{"compound": "rock salt NY", "system": "-0.8% (110) biaxial strain", "method": "LDA", "energy difference ΔE with respect to the unstrained lattice [meV atom⁻¹]": 2.270, "mean biaxial stress (tension positive) [GPa]": -3.230}
{"compound": "ordered In0.2Ga0.4Al0.4P", "space_group": "I-4m2", "system": "-4.5% (001) biaxial strain", "method": "GFN1-xTB (tight binding)", "energy difference ΔE with respect to the unstrained lattice [meV atom⁻¹]": 30.75, "mean biaxial stress (tension positive) [GPa]": -5.096}